{"compound": "atomic silicon incorporated interstitially just below the (111)-oriented Rh surface", "system": "1.8 Si atoms/nm², lowest-energy site 2.15–4.3 Å below the surface", "method": "RPBE on rescaled rev-vdW-DF2 geometries", "remark": "the same calculation in rev-vdW-DF2 missed its lab check on pure metals; metastable, as a structure with a displaced host atom lies lower", "absorption energy (Si taken from solid Si, negative if exothermic) [eV]": 1.24, "energy with respect to surface-adsorbed Si [eV]": 2.38}
{"compound": "Heusler AlHfPd2", "space_group": "Fm-3m", "method": "r2SCAN meta-GGA", "remark": "not checked against measurements; the lattice has imaginary phonons at 295 K in one or more functionals", "Hf s-orbital share of the PDOS at EF [%]": 1, "Hf-p fraction of the projected DOS at the Fermi energy [%]": 1, "Hf d-state weight in the summed PDOS at EF [%]": 40, "Al s-orbital share of the PDOS at EF [%]": 1, "Al-p fraction of the projected DOS at the Fermi energy [%]": 18, "Pd s-orbital share of the PDOS at EF [%]": 5}
{"compound": "intermediate of the gas-phase ligand exchange Al(N(CH3)2)3 + Al(CH3)3 → Al(N(CH3)2)2(CH3) + Al(N(CH3)2)(CH3)2", "system": "spin multiplicity 1, containing both the breaking and the forming bonds", "method": "ωB97X-D3(BJ)", "Al-N bond distance (bond that forms during the reaction) [Å]": 1.94, "Al-N Mayer bond order (bond formed by the reaction)": 0.62}
{"compound": "clean TiN(100) surface", "system": "reaction [C4H9S]* + ZrCl4 → Cl* + [C4H9S]ZrCl3 at a full inhibitor layer of butanethiol (bound by BuSH → C4H9S* + ½ H2; 5.6 per nm²), 1.78 nm² slab cell, gas phase at 10 Pa", "method": "transition-state theory on r2SCAN+rVV10", "remark": "not checked against measurements; from a constrained structure, not a true saddle; the reference layer relaxed to a lower form; the top may be a constrained point on the way into the layer; with estimated vibrations", "Arrhenius activation energy for reaction from the adsorbed state (250 °C) [eV]": 2.67, "log10 of the pre-exponential factor for the reaction from the adsorbed state in s⁻¹ at 250 °C": 12.2, "base-10 logarithm of the unimolecular rate constant from the adsorbed state in s⁻¹ at 250 °C": -13.6, "log10 γ (γ = reaction probability per collision) at 250 °C": -27.8}
{"compound": "wurtzite ZnO", "system": "(Mg_Zn + Ga_Zn) complex, charge +1, atom: Mg with 4 O at 1.95 to 2.00 Å, part of the defect", "method": "r2SCAN ΔSCF", "remark": "such values missed their lab check, which had only other elements; the frozen core may make Mg's shifts 10 to 20% too large", "Mg 2p core-level shift with respect to Mg_Zn in the 0 charge state [eV]": 0.57, "Mg 2p initial-state CLS vs. Mg_Zn (q = 0) [eV]": 0.56, "final-state contribution to the Mg 2p core-level shift relative to Mg on the Zn site in charge state 0 [eV]": 0.01}
{"compound": "amorphous In-Ga-Zn oxide (In:Ga:Zn = 3:2:1)", "system": "In atom (bonded to 5 O; 2.91 Å from the defect) at interstitial H (charge -1; as a hydroxyl; nearest metals Ga at 2.4 Å, Zn at 2.6 Å, In at 2.7 Å, Ga at 2.8 Å and In at 2.9 Å)", "method": "r2SCAN meta-GGA", "remark": "not checked against measurements; a learned potential made the glass; it may ionize in a larger cell; metals trap two of the electrons, and in HSE06 such forms are almost never as stable as charge +1; without the cell's charged background, about 0.2 eV higher per unit of positive charge; with the core hole its sign may differ", "initial-state In 1s binding energy relative to the average for indium in the defect-free film [eV]": 0.43, "change in the atom's initial-state In 1s binding energy on introducing the defect [eV]": 0.13}
{"compound": "a-In–Ga–Zn–O with cation ratio In:Ga:Zn = 1:3:2", "system": "Zn atom (neighbours O at 1.92, 2.01, 2.03 and 2.25 Å; H at 1.60 Å; nearest metal Zn at 2.81 Å; 1.6 Å from the defect) at interstitial H (charge 0; as H on metal; nearest metals Zn at 1.6 Å, Ga at 2.5 Å, Zn at 2.8 Å, Ga at 3.0 Å and In at 3.2 Å)", "method": "LAK on r2SCAN geometries", "remark": "a learned potential made the glass; the structure isn't a minimum in HSE06; the isotropic part lacks core polarization; this form is never the stable one in HSE06", "⁶⁷Zn Fermi contact coupling constant [MHz]": 15.7, "principal ⁶⁷Zn HFCC (smallest in magnitude) [MHz]": -11.3, "intermediate-magnitude ⁶⁷Zn A-tensor principal component [MHz]": 11.7, "principal value of A(⁶⁷Zn) with the largest magnitude [MHz]": 46.6}
{"compound": "a free-standing (011) film of 4 cation layers cut from polar orthorhombic (Pca21) Hf0.5Zr0.5O2", "system": "polar axis c, Hf and Zr in alternate planes, bare", "method": "r2SCAN+rVV10", "remark": "not checked against measurements; it may have no barrier to the lower form; only metastable", "polar displacement at the film center normalized to the bulk value (along the bulk polar direction) [%]": 38, "magnitude of the in-plane cation off-centering relative to the anions at the slab center [Å]": 0.191, "mid-film polar displacement δz (cations relative to anions, z toward the positive face) [Å]": 0.013}
{"compound": "InGaZnO4", "space_group": "P2/m", "system": "vacancy of Ga, with its cations ordered, net spin 1 μB at charge -2 and 0 μB at charge -3", "method": "r2SCAN meta-GGA", "remark": "one charge is never the lowest (negative U); the same atoms are lower as another defect; less sure for a partly filled level", "ΔQ (-2/-3) [amu^½ Å]": 1.19, "ΔR_max between charge states -2 and -3 [Å]": 0.07}
{"compound": "dissociation of adsorbed I2 into 2 adsorbed I atoms on W(110)", "method": "optB88-vdW//rev-vdW-DF2", "remark": "the same calculation in rev-vdW-DF2 missed its lab check; no saddle, as the path falls straight to the products; a reactant or product has no intact minimum", "apparent activation energy along the proposed path, relative to the reactant in the gas phase [eV]": -4.40}
{"compound": "the reactant complex of the gas-phase reaction MoCp2 + Si(NH2)4 → MoH(NHSi(NH2)3)Cp2", "system": "triplet; second reactant: a molecular model of an amino group; surface modeled: silicon nitride", "method": "PBE0-D3(BJ)//ωB97X-D3(BJ)", "remark": "not checked against measurements", "enthalpy at 298 K with respect to the infinitely separated reactants [kJ mol⁻¹]": -24.6}
{"compound": "O vacancy binding two H atoms in amorphous In-Ga-Zn-O (In:Ga:Zn = 1:1:4)", "system": "site-averaged", "method": "r2SCAN + transition-state theory", "remark": "a learned potential made the glass; not checked against measurements", "lg of the lowest-barrier 2 metal–H → metal–H + hydroxyl rate in s⁻¹, 0 charge state, 100 °C": -6.3, "lg of the lowest-barrier 2 metal–H → metal–H + hydroxyl rate in s⁻¹, 0 charge state, 250 °C": -0.9, "lg of the lowest-barrier 2 metal–H → metal–H + hydroxyl rate in s⁻¹, 0 charge state, 400 °C": 2.2}
{"compound": "amorphous SiO2 with 4.1 OH per nm²", "system": "C atom (in a molecule with no bond to the surface; bonded to H and 2 N; C-N 1.33 Å) of intact adsorbed 1,2,4-triazole, coverage 0.69 per nm²", "method": "r2SCAN+rVV10", "remark": "one small patch, and a learned potential made the glass; the surface is metastable, as it has a lower form", "d_C-H [Å]": 1.08, "height above the topmost non-hydrogen atom of the adsorbate-free surface [Å]": -0.3}
{"compound": "AlRh", "space_group": "Pm-3m", "system": "Mn substituting for Rh at the (110) antiphase boundary, displacement vector 1/2[1-11], after lateral displacement from the ideal structure", "method": "r2SCAN meta-GGA", "remark": "not checked against measurements", "segregation energy at the site closest to the fault plane (negative = bound) [eV]": -0.754}
{"compound": "gaseous SiH2ClBr", "system": "name: bromochlorosilane", "method": "ωB97X-D3(BJ)", "Si(center)–H(ligand) distance [Å]": 1.472, "d(Si–Cl) [Å]": 2.039, "d(Si–Br) [Å]": 2.199, "bond angle ∠(Br–Si–Cl) [degrees]": 110, "bond angle ∠(Br–Si–H) [degrees]": 109, "bond angle ∠(Cl–Si–H) [degrees]": 109}
{"compound": "VF4", "space_group": "P2_1/c", "method": "optB88-vdW//rev-vdW-DF2", "remark": "not checked against measurements; has imaginary modes; open d shells are described poorly without a U", "ΔfH at T = 298 K, harmonic, referenced to V(s) + F2(g) at p(F2) = 1 bar [eV/atom]": -2.956}
{"compound": "amorphous In-Ga-Zn oxide (In:Ga:Zn = 5:1:6)", "system": "Zn atom (bonded to 4 O; to 5 O without the defect; 3.45 Å from the defect) at an O vacancy holding one H (charge -1; as H on metal; the missing O was bonded to 2 In and 2 Zn; nearest metals In at 1.6 Å, In at 1.9 Å, In at 2.5 Å, Zn at 2.5 Å and Zn at 2.8 Å)", "method": "r2SCAN meta-GGA", "remark": "not checked against measurements; a learned potential made the glass; it may ionize in a larger cell; metals trap two of the electrons, and in HSE06 such forms are almost never as stable as charge +1; includes a lasting rearrangement of the glass; without the cell's charged background, about 0.2 eV higher per unit of positive charge; with the core hole its sign may differ", "initial-state Zn 1s binding energy relative to the average for zinc in the defect-free film [eV]": -0.12, "change in the atom's initial-state Zn 1s binding energy on introducing the defect [eV]": 0.14}
{"compound": "bare CoSi2(111) slab whose topmost trilayer is Si–Co–Si", "system": "O atom (bonded to N, and to Si of the surface) of intact adsorbed N2O, adsorbate coverage of 0.91 per nm²", "method": "PBEsol ΔSCF on r2SCAN+rVV10 geometries", "remark": "its lab check passed, but had no case like this; at best metastable, as a reacted form is lower", "O 1s binding energy (referenced to the Fermi level, calibrated to one measured line) [eV]": 531.54}
{"compound": "single gas-phase pair of neutral Mn and I atoms", "system": "for the lowest-energy unrestricted determinant found", "method": "scalar-relativistic r2SCAN", "2M_S at R = 1.3 Å": 4, "2M_S at R = 1.4 Å": 4, "2M_S at R = 1.5 Å": 4, "2M_S at R = 1.6 Å": 4, "2M_S at R = 1.8 Å": 4, "2M_S at R = 2 Å": 4}
{"compound": "interstitial O in amorphous In-Ga-Zn oxide (In:Ga:Zn = 1:1:2)", "system": "at a site where it rests at charge 0 as a peroxide ion, with O bonded to Ga at 2.14 Å, Zn at 2.16 Å, In at 2.22 Å, and O bonded to Ga at 1.91 Å, Zn at 2.10 Å, Zn at 2.11 Å", "method": "r2SCAN meta-GGA", "remark": "a learned potential made the glass; not checked against measurements, and a related check on crystals missed; a single hole may be bound too weakly; one site in one model", "effective correlation energy U_eff [eV]": -0.32}
{"compound": "clean Ge(111)-2×2 with adatoms", "system": "reaction B2H6(g) → BH3* + BH3(g) (dissociative adsorption; one BH3 stays on the Ge rest atom) at an adatom and the nearest rest atom (bare Ge and bare Ge), 1.66 nm² cell", "method": "rev-vdW-DF2//r2SCAN+rVV10", "remark": "r2SCAN+rVV10 missed its lab check on barriers; the products lie above the transition state; the saddle covers only part of the step", "Ea (relative to the adsorbed state) [eV]": 0.36, "apparent barrier referenced to separated reactants [eV]": 0.08, "overall reaction barrier, maximum energy rise from any state to a subsequent state, including product desorption [eV]": 1.21}
{"compound": "Si3N4", "space_group": "P6_3/m", "system": "β-Si3N4-type phase, compressive loading in the [10-10] direction, remaining stresses relaxed to zero", "method": "DFT (PBEsol)", "σ_true (compression positive) at compressive strain ε = 0.8% [GPa]": 2.46, "σ_true (compression positive) at compressive strain ε = 2% [GPa]": 6.05, "σ_true (compression positive) at compressive strain ε = 4% [GPa]": 11.7, "σ_true (compression positive) at compressive strain ε = 6% [GPa]": 16.9, "σ_true (compression positive) at compressive strain ε = 8% [GPa]": 21.4, "σ_true (compression positive) at compressive strain ε = 10% [GPa]": 24.6}
{"compound": "CHCHCHCHCHCHCCH* → CHCHCHCHCHCHCC* + H* on Cu(111)", "method": "harmonic transition-state theory on rev-vdW-DF2", "remark": "this method missed its lab check on barriers", "log10 k_fwd (s⁻¹) at 200 °C": 0.6, "log10 k_fwd (s⁻¹) at 300 °C": 2.9, "log10 k_fwd (s⁻¹) at 400 °C": 4.5, "300 °C reverse rate constant per site at unit coverages, log10(k/s⁻¹)": 4.6}
{"compound": "α-quartz GeO2", "space_group": "P3121", "system": "vacancy of O next to a vacancy of O, charge -1, spin 1/2, about C2 symmetry, nucleus: O with 2 Ge at 1.71 to 1.83 Å, 1.83 Å from the atom with the most spin, mean of 2 alike", "method": "HSE06 hybrid DFT", "¹⁷O Fermi contact term [MHz]": 3.06, "anisotropic ¹⁷O hyperfine coupling constant b (A∥ = a + 2b) [MHz]": -3.70, "¹⁷O quadrupole coupling constant [MHz]": -7.54, "EFG asymmetry (Vxx − Vyy)/Vzz": 0.50, "atomic spin population (Voronoi partitioning) [electrons]": 0.018, "net p-electron spin within the atom's projector augmented-wave sphere [electrons]": 0.015}